We ran optB88-vdW on In2GaAlO6 (space group Cm) (+3.38% shear strain between [100] and [010]) (remark: doubtful: the differences between the cells may be largely numerical noise or rounding) and found that its effective mass of electrons is 0.25 m_0.
When Y2ScInN4 (space group P2/m) ((001)-plane biaxial strain: -1.6%) is calculated with r2SCAN, the effective mass of electrons is 0.31 m_0.